* amorphous hydrogenated silicon carbonitride (a-SiCN:H) containing 39 at.% hydrogen (Si36N22C28H54 model), reaction Si-C + H2O → Si-OH + H-C of one molecule with one Si-C bond, attack at the Si of one SiN1C3 unit, 1.9 Å bond taken as typical, leaving C attached to 1 H and 3 Si at 104°, 110° and 121° to this bond: r²SCAN on r²SCAN+rVV10 geometries (remark: not checked against measurements; the glass is a bond-switching model) ΔE(free molecule + empty glass → pre-reaction complex) 0.21 eV
* borophosphosilicate glass with three B and two P to 14 Si (modelled as Si28B6P4O75), reaction P=O + HF → P(F)-OH of one molecule with one P=O bond, at one 1.45 Å bond picked as typical, with the attacked P bonded to O at 1.45, O at 1.57, O at 1.57 and O at 1.58 Å, and the double bond's O to P at 1.45 Å, the 2nd of 2 such: r²SCAN+rVV10 (remark: not checked against measurements; the glass is a bond-switching model) ΔE(free molecule + empty glass → pre-reaction complex) -0.90 eV
* amorphous MgSiO3, reaction Si-O + H2O → Si-OH + H-O of one molecule with one Si-O bond, at one 1.6 Å bond picked for a low transition state, with the attacked Si bonded to 4 O, and the leaving O to 1 Si and 3 Mg at angles of 116°, 118° and 139° to the bond: r²SCAN on r²SCAN+rVV10 geometries (remark: not checked against measurements; a learned potential made the glass; other bonds change too; the search is unsure in glasses with a metal; counted from a lower form of the glass) ΔE(free molecule + empty glass → pre-reaction complex) -1.00 eV
* amorphous SiO2 with one OH group to six Si (modelled as Si36O75H6), reaction Si-O + H2 → Si-H + H-O of one molecule with one Si-O bond, at one 1.61 Å bond picked as typical, with the attacked Si bonded to 4 O, and the leaving O to 2 Si at an angle of 157° to the bond: rev-vdW-DF2 on r²SCAN+rVV10 geometries (remark: not checked against measurements; the glass is a bond-switching model) ΔE(free molecule + empty glass → pre-reaction complex) 0.37 eV
* SiO2 in the amorphous state, reaction Si-O + NH3 → Si-NH2 + H-O of one molecule with one Si-O bond, one representative site, d(Si–O) = 1.63 Å, ∠Si–O–Si = 126°, attacked Si bound to 4 O, leaving O to 2 Si: PBE0-D3(BJ) on r²SCAN+rVV10 geometries (remark: not checked against measurements; a learned potential made the glass; other bonds change too) ΔE(free molecule + empty glass → pre-reaction complex) -0.35 eV
* hydrogenated amorphous silicon carbide (SiC:H) with 42% H (modelled as Si40C44H60), reaction Si-H + NH3 → Si-NH2 + H2 of one molecule with one Si-H bond, at one 1.49 Å bond picked as typical, with the attacked Si bonded to 1 H, 2 C and 1 Si, and the leaving H to 1 Si: PBE0-D3(BJ) on r²SCAN+rVV10 geometries (remark: not checked against measurements; the glass is a bond-switching model) ΔE(free molecule + empty glass → pre-reaction complex) -0.14 eV
* Hf2Si2O5N2 in the amorphous state, reaction Hf-N + H2O → Hf-OH + H-N of one molecule with one Hf-N bond, at one 2.17 Å bond picked as typical, with the attacked Hf bonded to 3 N and 5 O, and the leaving N to 1 Si and 3 Hf at angles of 90°, 109° and 125° to the bond: PBE0-D3(BJ) on r²SCAN+rVV10 geometries (remark: not checked against measurements; a learned potential made the glass; other bonds change too; the search is unsure in glasses with a metal) ΔE(free molecule + empty glass → pre-reaction complex) -0.26 eV
* GeO2 in the amorphous state, reaction Ge-O + H2O → Ge-OH + H-O of one molecule with one Ge-O bond, one representative site, d(Ge–O) = 1.76 Å, ∠Ge–O–Ge = 126°, attacked Ge bound to 4 O, leaving O to 2 Ge: rev-vdW-DF2 on r²SCAN+rVV10 geometries (remark: not checked against measurements; a learned potential made the glass; other bonds change too) ΔE(free molecule + empty glass → pre-reaction complex) -0.61 eV
* OSG (SiCOH) with one methyl group per Si atom (modeled as Si22C22O33H66), reaction Si-CH3 + H2O → Si-OH + CH4 of one molecule with one Si-CH3 bond, one site picked for a low-lying product, d(Si–C) = 1.83 Å, attacked Si bound to 3 O + 1 C, leaving C to 3 H + 1 Si, ∠Si–C–X = 108°, 111°, 113°: r²SCAN+rVV10 (remark: not checked against measurements; the glass is a bond-switching model) ΔE(free molecule + empty glass → pre-reaction complex) -0.14 eV
* Si4O5N2 in the amorphous state, reaction Si-O + H2O → Si-OH + H-O of one molecule with one Si-O bond, attack at the Si of one SiO3N1 unit, 1.62 Å bond taken as typical, leaving O shared by 2 Si with a bridging angle of 124°: r²SCAN+rVV10 (remark: not checked against measurements; a learned potential made the glass) ΔE(free molecule + empty glass → pre-reaction complex) -0.55 eV
* F-doped silicon oxide (SiOF) with 7 at.% F (amorphous Si36F8O68 model), reaction Si-O + NH3 → Si-NH2 + H-O of one molecule with one Si-O bond, one site selected for a low-lying transition state and product, d(Si–O) = 1.63 Å, ∠Si–O–Si = 123°, attacked Si with 4 O neighbors, leaving O with 2 Si: PBE0-D3(BJ) on r²SCAN+rVV10 geometries (remark: not checked against measurements; the glass is a bond-switching model; other bonds change too) ΔE(free molecule + empty glass → pre-reaction complex) -0.42 eV
* phosphorus-doped oxide (PSG) with 1 P per 8 Si (Si32P4O74 cell), reaction P-O + HCl → P-Cl + H-O of one molecule with one P-O bond, P–O scission at a site chosen as representative, 1.56 Å bond, target P bound to 4 O, leaving-group O shared by 1 P and 1 Si with a bridging angle of 144°: PBE0-D3(BJ) on r²SCAN+rVV10 geometries (remark: not checked against measurements; the glass is a bond-switching model) ΔE(free molecule + empty glass → pre-reaction complex) -0.45 eV
* organosilicate glass (SiCOH) with two methyl groups to three Si (modelled as Si27C18O45H54), reaction Si-O + NH3 → Si-NH2 + H-O of one molecule with one Si-O bond, at one 1.63 Å bond picked for a low product, with the attacked Si bonded to 3 O and 1 C, and the leaving O to 2 Si at an angle of 138° to the bond: rev-vdW-DF2 on r²SCAN+rVV10 geometries (remark: not checked against measurements; the glass is a bond-switching model) ΔE(free molecule + empty glass → pre-reaction complex) 0.35 eV
* Si2N2O in the amorphous state, reaction Si-O + HCl → Si-Cl + H-O of one molecule with one Si-O bond, for one 1.63 Å Si–O bond selected for low transition-state energy, attacked Si coordinated by 3 O and 1 N, leaving O by 2 Si, Si–O–Si angle 122°: r²SCAN+rVV10 (remark: not checked against measurements; a learned potential made the glass) ΔE(free molecule + empty glass → pre-reaction complex) -0.06 eV
* non-crystalline silicon oxycarbide containing 9 atom % C but no H (simulation cell Si42C10O64), reaction Si-O + H2 → Si-H + H-O of one molecule with one Si-O bond, one representative site, d(Si–O) = 1.61 Å, ∠Si–O–Si = 121°, attacked Si bound to 4 O, leaving O to 2 Si: PBE0-D3(BJ) on r²SCAN+rVV10 geometries (remark: not checked against measurements; the glass is a bond-switching model) ΔE(free molecule + empty glass → pre-reaction complex) -0.16 eV
* organosilicate glass (SiCOH) with CH2 as a quarter of its bridges (modelled as Si32C16O48H32), reaction Si-O + NH3 → Si-NH2 + H-O of one molecule with one Si-O bond, at one 1.62 Å bond picked for a low transition state, with the attacked Si bonded to 4 O, and the leaving O to 2 Si at an angle of 162° to the bond: rev-vdW-DF2 on r²SCAN+rVV10 geometries (remark: not checked against measurements; the glass is a bond-switching model) ΔE(free molecule + empty glass → pre-reaction complex) -0.27 eV
* SrTiO3 in the amorphous state, reaction Sr-O + H2O → Sr-OH + H-O of one molecule with one Sr-O bond, one site picked for a low TS, d(Sr–O) = 2.76 Å, CN(attacked Sr) = 7 O, CN(leaving O) = 2 Ti + 2 Sr, angles to the bond at O = 93°, 95°, 135°: rev-vdW-DF2 on r²SCAN+rVV10 geometries (remark: not checked against measurements; a learned potential made the glass; other bonds change too; the search is unsure in glasses with a metal) ΔE(free molecule + empty glass → pre-reaction complex) -0.80 eV
* As2Se3 in the amorphous state, reaction As-Se + H2O → As-OH + H-Se of one molecule with one As-Se bond, one bond selected for low ETS, r = 2.52 Å, CN(attacked As) = 3 Se, CN(leaving Se) = 2 As, θ(As–Se–As) = 87°: r²SCAN on r²SCAN+rVV10 geometries (remark: not checked against measurements; a learned potential made the glass; includes a lasting rearrangement of the glass) ΔE(free molecule + empty glass → pre-reaction complex) 0.04 eV
* Zn2SiO4 in the amorphous state, reaction Si-O + H2O → Si-OH + H-O of one molecule with one Si-O bond, single site picked for low TS energy, d(Si–O) = 1.62 Å, attacked Si coordination 4 O, leaving O coordination 1 Si + 2 Zn, angles to the bond at that O = 95°, 142°: PBE0-D3(BJ) on r²SCAN+rVV10 geometries (remark: not checked against measurements; a learned potential made the glass; other bonds change too; the search is unsure in glasses with a metal; includes a lasting rearrangement of the glass) ΔE(free molecule + empty glass → pre-reaction complex) -0.92 eV
* BSG dielectric containing four boron atoms per 15 silicon atoms (represented by Si30B8O72), reaction Si-O + H2O → Si-OH + H-O of one molecule with one Si-O bond, one representative site, d(Si–O) = 1.63 Å, ∠Si–O–Si = 124°, attacked Si bound to 4 O, leaving O to 2 Si: PBE0-D3(BJ) on r²SCAN+rVV10 geometries (remark: not checked against measurements; the glass is a bond-switching model) ΔE(free molecule + empty glass → pre-reaction complex) -0.52 eV
* amorphous SiOCN with 11% H (modelled as Si40O40N18C10H14), reaction Si-O + HF → Si-F + H-O of one molecule with one Si-O bond, at one 1.64 Å bond picked for a low product, with the attacked Si bonded to 3 O and 1 C, and the leaving O to 2 Si at an angle of 144° to the bond: r²SCAN+rVV10 (remark: not checked against measurements; the glass is a bond-switching model) ΔE(free molecule + empty glass → pre-reaction complex) 0.33 eV
* Ta2O5 in the amorphous state, reaction Ta-O + H2 → Ta-H + H-O of one molecule with one Ta-O bond, one site selected for a low-lying transition state and product, d(Ta–O) = 1.98 Å, ∠Ta–O–Ta = 105°, attacked Ta with 5 O neighbors, leaving O with 2 Ta: rev-vdW-DF2 on r²SCAN+rVV10 geometries (remark: not checked against measurements; a learned potential made the glass; the search is unsure in glasses with a metal) ΔE(free molecule + empty glass → pre-reaction complex) 0.01 eV
* GeS2 in the amorphous state, reaction Ge-S + H2O → Ge-OH + H-S of one molecule with one Ge-S bond, one representative site, d(Ge–S) = 2.26 Å, ∠Ge–S–Ge = 82°, attacked Ge bound to 4 S, leaving S to 2 Ge: PBE0-D3(BJ) on r²SCAN+rVV10 geometries (remark: not checked against measurements; a learned potential made the glass) ΔE(free molecule + empty glass → pre-reaction complex) 0.00 eV
* Si28B24N54C8H10 model of amorphous SiBCN with 8 at.% hydrogen, reaction B-C + H2 → B-H + H-C of one molecule with one B-C bond, cleavage of one 1.64 Å bond selected for a low-lying TS, attacked B coordinated to 1 N and 2 C, departing C to 2 B and 2 Si at 91°, 117° and 121° relative to the cleaved bond: r²SCAN+rVV10 (remark: not checked against measurements; the glass is a bond-switching model; this glass's gap and easiest reactions may be those of defects) ΔE(free molecule + empty glass → pre-reaction complex) -0.16 eV
* La2Si2O7 in the amorphous state, reaction Si-O + H2O → Si-OH + H-O of one molecule with one Si-O bond, for cleavage of one 1.62 Å bond chosen for its low final-state energy, with attack on Si bound to 4 O and the leaving O bridging 1 Si and 2 La at 100° and 145° to the cleaved bond: r²SCAN+rVV10 (remark: not checked against measurements; a learned potential made the glass; other bonds change too; the search is unsure in glasses with a metal) ΔE(free molecule + empty glass → pre-reaction complex) -0.62 eV
* HfSiO4 in the amorphous state, reaction Si-O + H2O → Si-OH + H-O of one molecule with one Si-O bond, single site picked for low TS energy, d(Si–O) = 1.65 Å, attacked Si coordination 4 O, leaving O coordination 1 Si + 2 Hf, angles to the bond at that O = 102°, 127°: PBE0-D3(BJ) on r²SCAN+rVV10 geometries (remark: not checked against measurements; a learned potential made the glass; other bonds change too; the search is unsure in glasses with a metal) ΔE(free molecule + empty glass → pre-reaction complex) -0.53 eV
* hydrogenated amorphous silicon, with 10% H (modelled as H12Si108), reaction Si-H + H2O → Si-OH + H2 of one molecule with one Si-H bond, at one 1.5 Å bond picked for a low transition state, with the attacked Si bonded to H at 1.50, Si at 2.32, Si at 2.37 and Si at 2.38 Å, and the leaving H to 1 Si: r²SCAN+rVV10 (remark: not checked against measurements; a learned potential made the glass; other bonds change too; some cells of the glass have a lower form) ΔE(free molecule + empty glass → pre-reaction complex) -0.57 eV
* amorphous TiO2, reaction Ti-O + H2 → Ti-H + H-O of one molecule with one Ti-O bond, at one 1.83 Å bond picked for a low transition state, with the attacked Ti bonded to 6 O, and the leaving O to 2 Ti at an angle of 146° to the bond: PBE0-D3(BJ) on r²SCAN+rVV10 geometries (remark: not checked against measurements; a learned potential made the glass; the search is unsure in glasses with a metal) ΔE(free molecule + empty glass → pre-reaction complex) 0.24 eV
* TiSi2O6 in the amorphous state, reaction Ti-O + H2O → Ti-OH + H-O of one molecule with one Ti-O bond, one bond selected for low ETS, r = 1.75 Å, CN(attacked Ti) = 4 O, CN(leaving O) = 2 Ti, θ(Ti–O–Ti) = 99°: rev-vdW-DF2 on r²SCAN+rVV10 geometries (remark: not checked against measurements; a learned potential made the glass; other bonds change too; the search is unsure in glasses with a metal; counted from a lower form of the glass) ΔE(free molecule + empty glass → pre-reaction complex) -1.20 eV
* Si44N62H26 model of a-SiN:H with 20% hydrogen content, reaction Si-H + HBr → Si-Br + H2 of one molecule with one Si-H bond, one 1.48 Å bond selected for low TS energy, d(Si–H) = 1.48 Å and d(Si–N) = 1.72, 1.73, 1.75 Å at the attacked Si, leaving H bonded to 1 Si: r²SCAN on r²SCAN+rVV10 geometries (remark: not checked against measurements; the glass is a bond-switching model) ΔE(free molecule + empty glass → pre-reaction complex) -0.39 eV
* amorphous GeSe2, reaction Se-Se + HF → Se-F + H-Se of one molecule with one Se-Se bond, at one 2.31 Å bond picked as typical, with the attacked Se bonded to 1 Se and 1 Ge, and the leaving Se to 1 Se and 1 Ge at an angle of 100° to the bond: PBE0-D3(BJ) on r²SCAN+rVV10 geometries (remark: not checked against measurements; a learned potential made the glass) ΔE(free molecule + empty glass → pre-reaction complex) -0.35 eV
* non-crystalline sp² BN, reaction B-N + H2 → B-H + H-N of one molecule with one B-N bond, bond selected as typical, B–N distance 1.46 Å, first shell of 3 N for the attacked B and 3 B for the leaving N, B–N–B angles involving the bond 119°, 129°: PBE0-D3(BJ) on r²SCAN+rVV10 geometries (remark: not checked against measurements; the glass is a bond-switching model) ΔE(free molecule + empty glass → pre-reaction complex) -0.17 eV